Compound & System & Theory & Remark & Result \\
\hline
hydroxylated tetragonal SrTiO3(001), SrO-ended, with 3.3 OH that bridge two Sr and 3.3 lattice OH per nm² & etch step *Sr + *OH + HCl(g) → *Sr-Cl + H2O(g) (HCl turning OH into H2O, with its Cl going to Sr), 1.21 nm² cell & r2SCAN+rVV10 & not checked against measurements; no saddle was found; the surface is metastable, as it has a lower form & activation energy from the initial state 0.00 eV \\
Si(111), with one H on each top Si atom & ordered monolayer of the alkene C13H26 (Si-H* + R-CH=CH2 → Si-CH2CH2R*, R = undecyl), 3.91 molecules per nm², 2 per cell & r2SCAN+rVV10 on rev-vdW-DF2 geometries & this kind of calculation missed its lab check; such changes were mostly too negative & coating-induced work function change Δφ from the vacuum level shift under flat-band conditions -0.65 eV \\